DFT results

orthorhombic Pd2Au2In3 (No. 65) by r²SCAN => interband contribution to ε_2 at 3 eV 9.4, interband contribution to ε_2 at 5 eV 6.0
rhombohedral Rb2Cu3AcF12 (No. 166) by r²SCAN => Ac 5f electron count per atom (filled states) 0.4, occupied Ac 5f band centre relative to E_F -4.32 eV, F 2p electron count per atom (filled states) 5.6, occupied F 2p band centre relative to E_F -4.01 eV
monoclinic Sr4AmTi5O15 (No. 12) by HSE06 => calculated bandgap 0.07 eV
Ca4PdZn3 (Pmm2) by r²SCAN => optical reflectivity R at 450 nm 59 %, optical reflectivity R at 550 nm 70 %, optical reflectivity R at 633 nm 68 %, optical reflectivity R at 650 nm 70 %
orthorhombic Mg5Au6Zn (No. 71) by r²SCAN => ε_1 at 633 nm -32, dielectric loss factor ε″ at 633 nm wavelength 17
orthorhombic potassium metaplumbate (No. 62) by r²SCAN => conduction-band effective mass 0.53 m_e
cubic HoBe13 (No. 226) by r²SCAN => average Ho Bader charge 1.51 e, average Be Bader charge -0.12 e
orthorhombic La2MnCo2 (No. 71) by r²SCAN => formation energy from the elements 0.07 eV per atom
triclinic C12H13N3O4S (No. 2) by r2SCAN+rVV10 => electron effective mass for density of states calculations 6.9 m_e, effective density of states in the conduction band at 300 K 4.5e+20 per cm³, ΔE to next CB 0.20 eV, hole effective mass 17 m_e, DOS effective mass m*_DOS (holes) 9.2 m_e, N_V (300 K) 7e+20 per cm³
rhombohedral Na2ThTeO6 (No. 148) by r²SCAN => energy above the convex hull 40 meV per atom, E_coh 5.05 eV per atom, density 6.10 g/cm3, formation energy E_f calculated with spin–orbit coupling (SOC) -2.304 eV per atom
Sc3TiCo2 (Cmcm) by r²SCAN => EFG tensor eigenvalue V_zz for Ti 3.95 ×10²¹ V/m², EFG asymmetry parameter η at the Ti site 0.49, magnitude of the Ti quadrupole coupling constant 23.6 MHz, highest-frequency Ti NQR line 4.93 MHz, EFG tensor eigenvalue V_zz for Co -4.80 ×10²¹ V/m², EFG asymmetry parameter η at the Co site 0.03
orthorhombic CoInGa2 (No. 63) by r²SCAN => magnitude of the In quadrupole coupling constant 355 MHz, highest-frequency In NQR line 56.9 MHz, EFG tensor eigenvalue V_zz for Ga 5.81 ×10²¹ V/m², EFG asymmetry parameter η at the Ga site 0.63, magnitude of the Ga quadrupole coupling constant 24.0 MHz, highest-frequency Ga NQR line 12.8 MHz
cubic Rb2GeCl6 (No. 225) by r2SCAN+rVV10 => EFG tensor eigenvalue V_zz for Rb 0.00 ×10²¹ V/m², EFG tensor eigenvalue V_zz for Ge 0.00 ×10²¹ V/m², EFG tensor eigenvalue V_zz for Cl 19.5 ×10²¹ V/m², EFG asymmetry parameter η at the Cl site 0.00, magnitude of the Cl quadrupole coupling constant 38.5 MHz, highest-frequency Cl NQR line 19.3 MHz
monoclinic ordered Ba2.25Ca0.75MoN4 (No. 4) by r²SCAN => atomic volume 19.8 A^3/atom
monoclinic KCuMnBr5 (No. 15) by r2SCAN+U+rVV10 => magnetic moment on the copper atom -0.45 μ_B, magnetic moment on the manganese atom 4.45 μ_B
hexagonal BiNb3Te3 (No. 176) by r2SCAN+rVV10 => plasma frequency 1.17 eV, r.m.s. Fermi speed 1.97 ×10⁵ m/s, ρ_0λ product 78.8 ×10⁻¹⁶ Ω m², smallest principal plasma frequency 0.92 eV, max. plasma freq. 1.57 eV, ρλ along the most favorable axis 46.5 ×10⁻¹⁶ Ω m²